Calculated properties

compound & symmetry & functional & net spin moment [μB per atom] \\
\hline
tetragonal Ag$_2$PdS$_4$W & P$\bar{4}$2m, No. 111 & DFT-HSE06 & 0.00 \\
potassium graphite (KC$_8$) & - & DFT-r2SCAN & 0.00 \\